Simulation summary

| Compound | Theory | Result |
|---|---|---|
| Cu₃VS₄(100)/RbLaO₂(101̄4) | r²SCAN+rVV10 with HSE06 band edges | valence band offset E_v(Cu₃VS₄) − E_v(RbLaO₂) 0.321 eV; conduction band offset E_c(Cu₃VS₄) − E_c(RbLaO₂) -2.42 eV |
| Sr₂PdO₃(001)/La₂TiO₅(001) | r²SCAN+rVV10 with HSE06 band edges | valence band offset E_v(Sr₂PdO₃) − E_v(La₂TiO₅) 1.36 eV; conduction band offset E_c(Sr₂PdO₃) − E_c(La₂TiO₅) -1.70 eV |